The point defect Sr_Zn in wurtzite OZn (P63mc, no. 186) (with 1 × 10²⁰ cm⁻³ of charge-neutral defects) was studied in HSE06 (partly with r2SCAN force constants) + T-matrix and Boltzmann transport (remark: the same calculation in r2SCAN missed its lab check; the longest shear waves are probably too slow), where its mean phonon-defect scattering rate from the force-constant change alone (0.5 THz) equals 0.083 ns⁻¹ and its mean phonon-defect scattering rate from the force-constant change alone (1 THz) equals 1.3 ns⁻¹. Within r2SCAN + T-matrix and Boltzmann transport, the point defect Ir_Si in zinc blende Ge0.5Si0.5 (ordered host, 1×10²⁰ defects per cm³ in charge state +1, excluding free-carrier scattering) (remark: this method missed its lab check on dopants that give free carriers; the real, disordered material conducts heat much less well) is found to have a mean phonon-defect scattering rate from the force-constant change alone (0.5 THz) of 0.0069 ns⁻¹, a mean phonon-defect scattering rate from the force-constant change alone (1 THz) of 0.10 ns⁻¹, a mean phonon-defect scattering rate from the force-constant change alone (1.5 THz) of 0.49 ns⁻¹, a mean phonon-defect scattering rate from the force-constant change alone (2 THz) of 1.5 ns⁻¹, a mean phonon-defect scattering rate from the force-constant change alone (3 THz) of 21 ns⁻¹ and a mean phonon-defect scattering rate from the force-constant change alone (4 THz) of 39 ns⁻¹. The point defect As_Zn in rhombohedral GaInO4Zn (R3m, no. 160) (ordered host, 1×10²⁰ defects per cm³ in charge state +3, excluding free-carrier scattering) was studied in r2SCAN + T-matrix and Boltzmann transport (remark: this method missed its lab check on dopants that give free carriers; the defect's scattering is probably a little low; the real, disordered material conducts heat much less well), where its mean phonon-defect scattering rate from the force-constant change alone (0.5 THz) equals 0.11 ns⁻¹ and its mean phonon-defect scattering rate from the force-constant change alone (1 THz) equals 2.6 ns⁻¹. The point defect Ta_Al in zinc blende AlAs (defect charge +2, concentration 1e20 cm⁻³, carrier-phonon scattering not included) was studied in r2SCAN + T-matrix and Boltzmann transport (remark: this method missed its lab check on dopants that give free carriers; the defect's scattering is probably a little low), where its mean phonon-defect scattering rate from the force-constant change alone (0.5 THz) equals 0.029 ns⁻¹, its mean phonon-defect scattering rate from the force-constant change alone (1 THz) equals 0.51 ns⁻¹, its mean phonon-defect scattering rate from the force-constant change alone (1.5 THz) equals 3.1 ns⁻¹, its mean phonon-defect scattering rate from the force-constant change alone (2 THz) equals 13 ns⁻¹, its mean phonon-defect scattering rate from the force-constant change alone (3 THz) equals 47 ns⁻¹ and its mean phonon-defect scattering rate from the force-constant change alone (4 THz) equals 59 ns⁻¹. The point defect N_i in 4H-CSi (P63mc, no. 186) (4H host, 1×10²⁰ defects per cm³ in charge state -1, scattering by free electrons and holes omitted) was studied in r2SCAN + T-matrix and Boltzmann transport (remark: this method missed its lab check on dopants that give free carriers; the defect's scattering is probably a little low), where its mean phonon-defect scattering rate from the force-constant change alone (2 THz) equals 0.48 ns⁻¹, its mean phonon-defect scattering rate from the force-constant change alone (3 THz) equals 3.3 ns⁻¹, its mean phonon-defect scattering rate from the force-constant change alone (4 THz) equals 20 ns⁻¹, its mean phonon-defect scattering rate from the force-constant change alone (6 THz) equals 110 ns⁻¹, its mean phonon-defect scattering rate from the force-constant change alone (8 THz) equals 78 ns⁻¹ and its mean phonon-defect scattering rate from the force-constant change alone (12 THz) equals 89 ns⁻¹. Within HSE06 (partly with r2SCAN force constants) + T-matrix and Boltzmann transport, the point defect Nb_In in zinc blende AsIn (1 × 10²⁰ cm⁻³ defects in the +1 charge state, 1 unpaired electron each, excluding scattering by free carriers) (remark: the same calculation in r2SCAN missed its lab check on dopants that give free carriers; the defect's scattering is probably a little low; leaves out scattering by the defect's spin or reorientation; from a small supercell, whose images affect the defect strongly) is found to have a mean phonon-defect scattering rate from the force-constant change alone (0.5 THz) of 0.10 ns⁻¹, a mean phonon-defect scattering rate from the force-constant change alone (1 THz) of 3.8 ns⁻¹, a mean phonon-defect scattering rate from the force-constant change alone (1.5 THz) of 38 ns⁻¹ and a mean phonon-defect scattering rate from the force-constant change alone (2 THz) of 50 ns⁻¹. Within r2SCAN + T-matrix and Boltzmann transport, the point defect P_i in wurtzite GaN (P63mc, no. 186) (neutral charge state, 1 unpaired electron, defect concentration 1 × 10²⁰ cm⁻³) (remark: this method missed its lab check; leaves out scattering by the defect's spin or reorientation) is found to have a mean phonon-defect scattering rate from the force-constant change alone (1 THz) of 0.20 ns⁻¹, a mean phonon-defect scattering rate from the force-constant change alone (1.5 THz) of 1.2 ns⁻¹, a mean phonon-defect scattering rate from the force-constant change alone (2 THz) of 4.5 ns⁻¹, a mean phonon-defect scattering rate from the force-constant change alone (3 THz) of 44 ns⁻¹, a mean phonon-defect scattering rate from the force-constant change alone (4 THz) of 130 ns⁻¹ and a mean phonon-defect scattering rate from the force-constant change alone (6 THz) of 80 ns⁻¹. Within r2SCAN + T-matrix and Boltzmann transport, the point defect Mo_In in c-In2O3 (C2-symmetry In site, charge +2, N↑ − N↓ = 1, free carriers not scattering phonons, 1e20 cm⁻³ defects) (remark: this method missed its lab check on dopants that give free carriers; the defect's scattering is probably a little low; leaves out scattering by the defect's spin or reorientation) is found to have a mean phonon-defect scattering rate from the force-constant change alone (0.5 THz) of 0.025 ns⁻¹, a mean phonon-defect scattering rate from the force-constant change alone (1 THz) of 0.38 ns⁻¹, a mean phonon-defect scattering rate from the force-constant change alone (1.5 THz) of 1.9 ns⁻¹, a mean phonon-defect scattering rate from the force-constant change alone (2 THz) of 7.1 ns⁻¹, a mean phonon-defect scattering rate from the force-constant change alone (3 THz) of 57 ns⁻¹ and a mean phonon-defect scattering rate from the force-constant change alone (4 THz) of 68 ns⁻¹. Within HSE06 (partly with r2SCAN force constants) + T-matrix and Boltzmann transport, O on Te's site in ZnTe (F-43m) (neutral, O relaxed off the site, 1e20 defects/cm³) (remark: the same calculation in r2SCAN missed its lab check) is found to have a mean phonon-defect scattering rate from the force-constant change alone (0.5 THz) of 0.40 ns⁻¹, a mean phonon-defect scattering rate from the force-constant change alone (1 THz) of 25 ns⁻¹, a mean phonon-defect scattering rate from the force-constant change alone (1.5 THz) of 46 ns⁻¹ and a mean phonon-defect scattering rate from the force-constant change alone (2 THz) of 79 ns⁻¹. Within HSE06 (partly with r2SCAN force constants) + T-matrix and Boltzmann transport, Cr on Ga's site in beta-Ga2O3 (C2/m) (octahedral Ga site, charge +1, 2 unpaired electrons, no free-carrier scattering, 1e20 defects/cm³) (remark: the same calculation in r2SCAN missed its lab check on dopants that give free carriers; the defect's scattering is probably a little low; leaves out scattering by the defect's spin or reorientation; the change in the bonds probably reaches beyond the atoms calculated) is found to have a mean phonon-defect scattering rate from the force-constant change alone (1.5 THz) of 9.6 ns⁻¹, a mean phonon-defect scattering rate from the force-constant change alone (2 THz) of 60 ns⁻¹, a mean phonon-defect scattering rate from the force-constant change alone (3 THz) of 51 ns⁻¹, a mean phonon-defect scattering rate from the force-constant change alone (4 THz) of 37 ns⁻¹ and a mean phonon-defect scattering rate from the force-constant change alone (6 THz) of 39 ns⁻¹.